Compound	Symmetry	Functional	Mean net atomic charge of Ca from Bader analysis [e]	Mean net atomic charge of Th from Bader analysis [e]	Mean net atomic charge of B from Bader analysis [e]
calcium thorium boride (CaThB<sub>8</sub>)	Cmmm, #65	r²SCAN	1.40	1.96	-0.42